Computed values

[HSE06] (100)-oriented La₃SnSb₂ surface (Immm, no. 71), 9.0 Å film (remark: doubtful: it includes the strain energy of another functional's geometry): surface energy σ = 0.89 J/m²
[PBEsol] (001)-oriented FeCoNi₃ surface (Cmcm, no. 63), 5.2 Å film: density of states within about 0.2 eV of the Fermi energy = 1.170 states/eV per atom, degree of spin polarisation around E_F = -70.32 %, maximum site-projected spin moment = 3.047 Bohr magnetons
[r2SCAN] (110)-oriented Sc₆As₂S surface (C2/m, no. 12), 10.6 Å film: surface energy σ = 1.49 J/m²
[LDA] (010)-oriented VTaO₄ surface (P2₁/c, no. 14), 4.7 Å film: magnetic moment per atom = 0.33 μ_B/atom
[rev-vdW-DF2] Ca₂AuCuP₂ (P6̄m2, no. 187), V_P[0] defect (next to 3 Cu), 24-atom cell: density of states within about 0.4 eV of the Fermi energy = 0.329 states/eV per atom
[LDA] (101̄0)-oriented Sc₂Co₃Si surface (P6₃/mmc, no. 194), 12.9 Å film: density of states within about 0.2 eV of the Fermi energy = 0.996 states/eV per atom
[HSE12s] RuCo2Ni2 (C2/m), (100) surface, 10.8 Å film (remark: doubtful: the cells may be in different spin or electronic states, so their differences needn't come from the stated change): density of states within about 0.2 eV of the Fermi energy = 0.238 states/eV per atom, degree of spin polarisation around E_F = 8.53 %, maximum site-projected spin moment = 2.451 Bohr magnetons
[vdW-DF3-opt1] (010)-oriented ordered In₀.₆Al₀.₄P surface (Cm, no. 8), 8.1 Å film (remark: doubtful: it includes the strain energy of another functional's geometry): surface energy σ = 0.87 J/m²
[PBEsol] HfZrMo (I4mm, no. 107): calculated band gap = 0.00 eV
[rSCAN] (001)-oriented Sr₈N₄O surface (F4̄3m, no. 216), 16.2 Å film: vacuum work function = 2.72 eV
[SCAN+rVV10] D022 NbAl₃, Co_Al defect (site 2 of 2), 1 in 27: density of states within about 0.4 eV of the Fermi energy = 0.283 states/eV per atom, degree of spin polarisation around E_F = -24.22 %, maximum site-projected spin moment = 1.739 Bohr magnetons
[rVV10] trigonal Se, Mn_Se defect, 3.7% Mn: cell parameter along the c axis = 5.105 Å, average of the 2 shortest interatomic distances from the doping site = 2.484 Å, ΔV_atom/V_atom = -3.258 %
[r2SCAN] BaCuCrTe₃ (P2₁/m, no. 11): volume per atom = 28.9 A^3/atom
[M06] CdHg₅Te₆ (P1, no. 1): calculated largest energy gap near the Fermi level = 0.647 eV, calculated gap between the highest occupied and lowest unoccupied levels = 0.647 eV
[r2SCAN] (010)-oriented WCoPt surface (Imm2, no. 44), 9.2 Å film: density of states within about 0.2 eV of the Fermi energy = 0.879 states/eV per atom, degree of spin polarisation around E_F = -21.25 %, maximum site-projected spin moment = 1.915 Bohr magnetons
[HSE06] AgC₂N₂H₄S (P1̄, no. 2), P_N defect (2-fold site), 1 in 12: calculated largest energy gap near the Fermi level = 3.378 eV, calculated gap between the highest occupied and lowest unoccupied levels = 3.378 eV
[DD-RSH-CAM] CsKIn2I4 (P2/m), neutral In vacancy (site 1 of 2), 32-atom cell (remark: doubtful: the run may have ended in a false, metastable or unconverged electronic or spin state): calculated gap between the highest occupied and lowest unoccupied levels = 0.000 eV
[PBEsol] Ti3PtC2 (P63/mmc), neutral Ti vacancy (3-fold site), 48-atom cell: density of states within about 0.4 eV of the Fermi energy = 0.517 states/eV per atom
[r2SCAN] Pb₅Cd₂Se₂Te₅ (Cm, no. 8), Sb_Te defect (site 2 of 5), 1 in 15 (remark: doubtful: it includes the strain energy of another functional's geometry): substitution energy = 1.42 eV
[PBEsol] RbBaBr₃ (Pmmn, no. 59), Ca_Rb defect, 1 in 6: calculated largest energy gap near the Fermi level = 3.586 eV, calculated gap between the highest occupied and lowest unoccupied levels = 0.111 eV
[PBEsol] Rb4AuBr3 (Cmmm), neutral Br vacancy (site 1 of 2), 32-atom cell, from the pure elements: formation energy = 3.97 eV
[MACE-MPA-0 (machine-learned potential)] AgCuHgGeTe4 (I-4), Ga substituting for Hg, 1 in 5: substitution energy = -0.22 eV
[r2SCAN+D3(BJ)-ATM] LaAu2ZnGa2 (P-3m1), (11-20) surface, 8.8 Å film: vacuum work function = 3.98 eV
[r2SCAN+rVV10] (010)-oriented NiIn₂ surface (Fddd, no. 70), 7.0 Å film: vacuum work function = 4.30 eV
[r2SCAN] Hf₂Pt₃Pd (P4mm, no. 99): volume per atom = 17.1 A^3/atom
[r2SCAN+SOC] TiTaGe (I4/mmm, no. 139): density of states within about 0.2 eV of the Fermi energy = 0.526 states/eV per atom
[r2SCAN+D3(BJ)+SOC] Pd3Au4AgSn8 (P-3m1), neutral Ag-on-Au antisite (next to 1 Ag, 1 Pd and 6 Sn), 48-atom cell: density of states within about 0.4 eV of the Fermi energy = 0.354 states/eV per atom
[HSE12] V₂NiAu (P4/mmm, no. 123), v_Au[0] defect, 32-atom cell: density of states within about 0.4 eV of the Fermi energy = 0.520 states/eV per atom
[r2SCAN] TiWAl₆ (C2/m, no. 12): density of states within about 0.4 eV of the Fermi energy = 0.248 states/eV per atom
[r2SCAN] CaSn₂Se₃ (C2/m, no. 12): hole eff. mass (directional harmonic avg.) = 0.142 m_e
[PBEsol] (112̄0)-oriented BaSrPtGe surface (R3m, no. 160), 4.4 Å film (remark: doubtful): density of states within about 0.2 eV of the Fermi energy = 1.070 states/eV per atom
[r2SCAN+D3(BJ)] ε-InSe, Au_Se defect (site 1 of 2), 1 in 16 (remark: doubtful: the moment doesn't fit the electron count, so bands are partly filled on this k-mesh): total magnetic moment per cell = 0.778 Bohr magnetons, maximum site-projected spin moment = 0.087 Bohr magnetons